DFT results

[r2SCAN with HSE06's shift] amorphous Ta93Bi7 oxide (remark: a learned potential made the glass): calculated Tauc gap = 4.61 eV, refractive index at 633 nm = 2.092
[r2SCAN with HSE06's shift] a-S₃₆Sb₄₁Se₂₃ (remark: a learned potential made the glass; this method failed a lab check: Tauc gap, between like materials): calculated Tauc gap = 1.59 eV
[r2SCAN with HSE06's shift] a-Ge₁₃S₅₀Te₃₇ (remark: a learned potential made the glass; this method failed a lab check: Tauc gap, between like materials): calculated Tauc gap = 0.928 eV
[r2SCAN with HSE06's shift] a-La₀.₅₉Hf₀.₃₁Pb₀.₀₅Te₀.₀₅O₁.₆₅₅ (remark: a learned potential made the glass): calculated Tauc gap = 4.09 eV, refractive index at 633 nm = 2.087
[r2SCAN with HSE06's shift] a-Ge₃₃Se₅₀Si₁₇ (remark: a learned potential made the glass; this method failed a lab check: Tauc gap, between like materials): calculated Tauc gap = 1.30 eV
[r2SCAN with HSE06's shift] a-As₁₈Ge₁₇Se₃₂Te₃₃ (remark: a learned potential made the glass; this method failed a lab check: Tauc gap, between like materials): calculated Tauc gap = 1.02 eV
[r2SCAN with HSE06's shift] a-Hf₀.₉₅Si₀.₀₅OxNy (N/(N+O) = 0.5) (remark: a learned potential made the glass): calculated Tauc gap = 3.26 eV, refractive index at 633 nm = 2.474
[r2SCAN with HSE06's shift] amorphous Sb60As8S32 (remark: a learned potential made the glass; this method failed a lab check: Tauc gap, between like materials): calculated Tauc gap = 0.552 eV
[r2SCAN with HSE06's shift] a-Hf₀.₉₁Al₀.₀₉OxNy (N/(N+O) = 0.5) (remark: a learned potential made the glass): calculated Tauc gap = 3.30 eV, refractive index at 633 nm = 2.451
[r2SCAN with HSE06's shift] a-B₀.₃₉Y₀.₃Si₀.₂₆P₀.₀₅O₁.₆₈ (remark: a learned potential made the glass): calculated Tauc gap = 6.82 eV, refractive index at 633 nm = 1.683
[r2SCAN with HSE06's shift] a-Hf₀.₅₃Al₀.₄₇O₁.₇₆₅ (remark: a learned potential made the glass): calculated Tauc gap = 5.82 eV, refractive index at 633 nm = 1.919
[r2SCAN with HSE06's shift] a-Ta₀.₅₂Bi₀.₃Te₀.₁₈O₂.₁₁ (remark: a learned potential made the glass): calculated Tauc gap = 4.06 eV, refractive index at 633 nm = 2.161
[r2SCAN with HSE06's shift] amorphous Si50K28P22 oxide (remark: a learned potential made the glass): calculated Tauc gap = 6.69 eV, refractive index at 633 nm = 1.468
[r2SCAN with HSE06's shift] a-La₀.₆Hf₀.₄OxNy (N/(N+O) = 0.3) (remark: a learned potential made the glass): calculated Tauc gap = 3.26 eV, refractive index at 633 nm = 2.289
[r2SCAN with HSE06's shift] amorphous Ge32S38Te18Se12 (remark: a learned potential made the glass; this method failed a lab check: Tauc gap, between like materials): calculated Tauc gap = 1.30 eV
[r2SCAN with HSE06's shift] a-La₀.₅Ta₀.₃₈Pb₀.₁₂O₁.₈₂ (remark: a learned potential made the glass): calculated Tauc gap = 4.47 eV, refractive index at 633 nm = 2.112
[r2SCAN with HSE06's shift] a-Ge₃₇Se₆₃ (remark: a learned potential made the glass; this method failed a lab check: Tauc gap, between like materials): calculated Tauc gap = 1.34 eV
[r2SCAN with HSE06's shift] a-Si₀.₅₈B₀.₄₂O₁.₇₉ (remark: a learned potential made the glass): calculated Tauc gap = 8.33 eV, refractive index at 633 nm = 1.476
[r2SCAN with HSE06's shift] a-La₀.₉Hf₀.₁O₁.₅₅ (remark: a learned potential made the glass): calculated Tauc gap = 4.96 eV, refractive index at 633 nm = 2.091
[r2SCAN with HSE06's shift] a-Si₀.₉Mg₀.₁OxNy (N/(N+O) = 0.29) (remark: a learned potential made the glass): calculated Tauc gap = 5.46 eV, refractive index at 633 nm = 1.653
[r2SCAN with HSE06's shift] a-Si₀.₄Al₀.₃Y₀.₃O₁.₇ (remark: a learned potential made the glass): calculated Tauc gap = 6.41 eV, refractive index at 633 nm = 1.712
[r2SCAN with HSE06's shift] a-Ge₂₃Sb₂₁Se₅₆ (remark: a learned potential made the glass; this method failed a lab check: Tauc gap, between like materials): calculated Tauc gap = 1.15 eV
[r2SCAN with HSE06's shift] a-La₀.₅Nb₀.₁₉Hf₀.₁₇Bi₀.₁₄O₁.₇₇₅ (remark: a learned potential made the glass): calculated Tauc gap = 4.16 eV, refractive index at 633 nm = 2.128
[r2SCAN with HSE06's shift] a-Ti₀.₆₄Pb₀.₃₆O₁.₆₄ (remark: a learned potential made the glass): calculated Tauc gap = 3.53 eV, refractive index at 633 nm = 2.402